DFT (LDA) predicts that NaCl-type NaH has a hole mass (harmonic mean over directions) of 1.305 m_e.
TASK gives Sc2AlN3 (space group I4/mmm) (+4.5% uniaxial strain along [001], other dimensions held) a hole mass (harmonic mean over directions) of 0.360 m_e.
DFT-PBEsol gives Mg3ZnSe4 (space group Cm) a hole mass (harmonic mean over directions) of 0.434 m_e, a shear modulus (Hill average) of 16.60 GPa, a Young's modulus (Hill average) of 44.96 GPa, a highest zone-centre vibration of the computed cell of 318.2 cm⁻¹, an energy of mixing from ZnSe and MgSe in the P63mc structure of 12.78 meV/atom and a Poisson's ratio (Hill average) of 0.354.
SCAN gives rhombohedral K$_{4}$BeSb$_{2}$ (space group R-3m) (remark: doubtful) a hole mass (harmonic mean over directions) of 1.803 m_e.
DFT (LDA) gives orthorhombic Sn$_{3}$SiO$_{8}$ (space group Immm) a hole mass (harmonic mean over directions) of 1.354 m_e and an energy of mixing from SnO2 and SiO2 in the P42/mnm structure of 87.69 meV/atom.
LDA (VWN) predicts that rhombohedral AlH$_{3}$ (space group R-3c) has a hole mass (harmonic mean over directions) of 1.028 m_e.
DFT-PBEsol gives calcite-type MgCO$_{3}$ a hole mass (harmonic mean over directions) of 3.156 m_e.
GLLB-SC gives zinc-blende GaP a hole mass (harmonic mean over directions) of 0.240 m_e. Experimentally, it has a hole mass of 0.5 m_e (mean value).
LDA (VWN) gives cubic BaF$_{2}$ (at 2.5 GPa) (remark: doubtful) a hole mass (harmonic mean over directions) of 3.285 m_e.
DFT (r2SCAN) predicts that half-Heusler ZrCoAs has a hole mass (harmonic mean over directions) of 1.169 m_e.
DFT-PBEsol predicts that cubic SrF$_{2}$ (space group Fm-3m) (at 5 GPa) (remark: doubtful) has a hole mass (harmonic mean over directions) of 2.051 m_e.
DFT-PBEsol predicts that tetragonal Al$_{2}$AsSb (space group P-4m2) (at 3 GPa) has a hole mass (harmonic mean over directions) of 0.204 m_e.